Crystal, System, Theory, Remark, C_Q(⁷¹Ga) [MHz]
amorphous 3:2:1 indium-gallium-zinc oxide, "Ga atom (bonded to 5 O at 1.84 to 2.13 Å), defect-free quenched configuration #3", r2SCAN with semicore states, such values missed their lab check; a learned potential made the glass, -27.7